First-principles data

Within optB88-vdW//r2SCAN+rVV10, the reaction Ru(C6H6)(chd) → C12H13Ru* + H* (by C-H scission; Ru(C6H6)(chd) = (benzene)(1,3-cyclohexadiene)ruthenium) at a full inhibitor layer of bis(dimethylamino)dimethylsilane (bound by SiMe2(NMe2)2 → SiC6H17N2* + ½ H2; 1.9 per nm²), less one molecule per cell, on Ru(0001) (clean surface) (1.57 nm² of surface per supercell) (remark: not checked against measurements) is found to have a reaction energy to the adsorbed products, relative to the separated reactants of -2.01 eV.

Within RPBE//rev-vdW-DF2, the reaction Ti(N(CH3)2)3(Cp)* → Ti(N(CH3)2)2(Cp)* + N(CH3)2* on N/Ti-terminated TiN(100) (remark: this method puts whole depositions too far uphill) is found to have a reaction energy at infinite separation of the adsorbed species of -0.38 eV.